{"compound": "trigonal PbLa₂Se₃", "space_group": "P3̄m1", "method": "DFT-r2SCAN", "density of states within about 0.2 eV of the Fermi energy [states/eV per atom]": 0.411}
{"compound": "UFe3B2", "space_group": "P6/mmm", "system": "+4.5% biaxial strain in the (0001) plane", "method": "PBEsol+SOC", "density of states within about 0.2 eV of the Fermi energy [states/eV per atom]": 0.898, "strain energy E_s [meV/atom]": 62.51, "direction-averaged in-plane stress σ_ip (positive for tension) [GPa]": 19.96}
{"compound": "NiAu2", "space_group": "C2/m", "system": "at 16 GPa", "method": "DFT-HSE06", "remark": "doubtful: the cell isn't fully relaxed", "density of states within about 0.2 eV of the Fermi energy [states/eV per atom]": 0.243, "spin polarization near the Fermi level [%]": -15.74, "largest atomic spin magnetic moment [Bohr magnetons]": 0.956}
{"compound": "rhombohedral SnSbAs₂", "space_group": "R3m", "method": "r²SCAN+rVV10", "density of states within about 0.2 eV of the Fermi energy [states/eV per atom]": 0.459, "Fermi velocity averaged over the Fermi surface [10⁵ m/s]": 6.833, "elastic constant C11 [GPa]": 89.29, "elastic constant C12 [GPa]": 40.59, "elastic constant C13 [GPa]": 17.70, "elastic constant C33 [GPa]": 36.65}